Relaxed structures from a DFT study of the aqueous cleavage of the Ge-Ge bond of GeH3-GeH3 (a cluster model of germanium) by water (helped by H3PO4); 3 further explicit waters

They can include metastable forms and fragments. Learned potentials proposed many of the starting structures.

The reactants' complex (2 Ge, 17 H, 8 O and 1 P atoms, singlet), relaxed in B3LYP-D4 in a continuum of water:
28
pbc="F F F"
Ge 1.538 1.233 2.722
Ge 1.256 2.362 0.58
O -2.425 1.698 2.13
O -0.33 -0.934 0.853
P -1.592 -0.93 -0.087
O -2.776 -0.535 0.853
O -1.448 0.281 -1.083
O -1.829 -2.231 -0.77
O 0.084 -0.159 -3.137
O 0.368 -2.759 -2.337
O 1.868 -1.605 -0.342
H 0.184 0.968 3.414
H 2.381 2.108 3.676
H 2.261 -0.116 2.548
H 2.236 3.552 0.479
H 1.54 1.412 -0.597
H -0.174 2.918 0.425
H -2.035 2.326 1.499
H -1.718 1.547 2.781
H 0.553 -1.175 0.404
H -2.657 0.339 1.363
H -0.857 0.127 -1.898
H 0.243 -1.13 -3.05
H -0.384 -0.047 -3.979
H 0.427 -3.61 -2.796
H -0.479 -2.762 -1.826
H 1.495 -2.079 -1.124
H 2.27 -0.798 -0.7

The products' complex (2 Ge, 17 H, 8 O and 1 P atoms, singlet), relaxed in B3LYP-D4 in a continuum of water:
28
pbc="F F F"
Ge 1.732 -2.001 0.864
Ge 1.479 1.597 3.375
O -1.073 0.409 -3.45
O -0.887 3.09 0.532
P -0.812 1.645 -0.121
O -1.4 0.582 0.738
O -1.579 1.919 -1.454
O 0.698 1.409 -0.451
O -0.511 -1.929 -2.211
O -2.295 -1.796 -0.217
O 1.486 -0.975 -0.639
H 2.841 -1.267 1.621
H 0.404 -2.037 1.633
H 2.157 -3.393 0.374
H 2.515 1.656 2.243
H 0.467 2.748 3.205
H 2.185 1.759 4.734
H -0.836 -0.485 -3.089
H -0.287 0.712 -3.931
H -0.572 3.126 1.453
H 0.734 0.255 3.335
H -1.357 1.309 -2.254
H -1.227 -1.984 -1.519
H -0.487 -2.79 -2.655
H -3.21 -1.669 -0.508
H -2.013 -0.918 0.144
H 1.019 0.418 -0.494
H 0.83 -1.391 -1.256

An intermediate (2 Ge, 17 H, 8 O and 1 P atoms, singlet), relaxed in B3LYP-D4 in a continuum of water:
28
pbc="F F F"
Ge -2.238 -2.935 -0.979
Ge 1.293 -0.912 2.228
O -1.119 -1.602 -0.337
O -0.454 2.058 -0.636
P -1.24 1.859 0.625
O -0.379 1.788 1.919
O -2.192 3.071 0.966
O -2.185 0.611 0.546
O 2.73 -0.016 -1.095
O 2.288 2.579 -0.428
O 0.322 -0.091 -1.863
H -1.323 -4.043 -1.513
H -3.098 -3.379 0.209
H -3.019 -2.199 -2.069
H 2.653 -1.161 1.425
H 0.558 -2.211 1.638
H 1.77 -1.621 3.568
H -0.532 -1.901 0.393
H -1.779 -0.253 0.198
H -0.2 -0.784 -1.331
H 0.201 0.911 2.04
H -2.744 3.383 0.227
H 2.712 0.946 -0.844
H 2.79 -0.49 -0.242
H 2.553 3.233 -1.094
H 1.309 2.518 -0.501
H -0.001 0.792 -1.478
H 1.325 -0.149 -1.572
